unpassivated Ti(0001) surface, reaction AlMe3 → AlMe2* + Me* (dissociative adsorption), lateral cell area of 1.19 nm² by rev-vdW-DF2//r2SCAN+rVV10 (remark: r2SCAN+rVV10 missed its lab check on barriers; its electronic state is in doubt; other bonds change too; r2SCAN+rVV10's magnetism here may be an artefact) -> reverse activation energy 1.07 eV